diamond cubic Si, Ga–Ga defect pair (Ga_{Si}–Ga_{Si}), charge -1, spin 1/2, about D3d symmetry, nucleus: Si with 4 Si at 2.35 to 2.36 Å, 3.75 Å from the atom with the most spin, mean of 6 alike by HSE06 -> spin density integrated over the atom's Voronoi cell 0.029 electrons, N_s↑ − N_s↓ in the atom's PAW sphere 0.002 electrons, p-orbital spin population in the atom's PAW sphere 0.011 electrons, d contribution to the site's PAW-sphere spin magnetisation 0.001 electrons
monoclinic HfO₂ (space group P2₁/c), hafnium–oxygen divacancy (V_{Hf}–V_{O}), charge -3, spin 1/2, on the O site with 3 Hf at a mean 2.08 Å, about C1 symmetry, nucleus: Hf with 6 O at 2.03 to 2.23 Å, with the most spin by PBEsol on HSE06 geometries -> spin density integrated over the atom's Voronoi cell 0.355 electrons
α-quartz SiO₂ (space group P3₂21), F–vacancy defect pair (F_{O}–V_{Si}), charge -2, spin 1/2, about C1 symmetry, nucleus: Si with 4 O at 1.60 to 1.65 Å, 1.6 Å from the atom with the most spin by HSE06 (remark: HSE06, which gave the structure, may spread the hole too far) -> spin density integrated over the atom's Voronoi cell 0.004 electrons, N_s↑ − N_s↓ in the atom's PAW sphere -0.004 electrons, p-orbital spin population in the atom's PAW sphere -0.003 electrons, d contribution to the site's PAW-sphere spin magnetisation 0.007 electrons
beta-Si₃N₄, Fe replacing Si, charge -1, spin 5/2, about Cs symmetry, nucleus: Fe with 4 N at 1.89 to 1.90 Å, part of the defect and with the most spin by DD-PBE0 on HSE06 geometries -> spin density integrated over the atom's Voronoi cell 4.101 electrons
4H-SiC (space group P63mc), Mg on Si's site, 4H polytype, charge 0, spin 1, on the quasi-cubic site of Si, about Cs symmetry, nucleus: Si with 4 C at 1.85 to 1.89 Å, 1.85 Å from the atom with the most spin, mean of 2 alike by r²SCAN on HSE06 geometries -> spin density integrated over the atom's Voronoi cell 0.001 electrons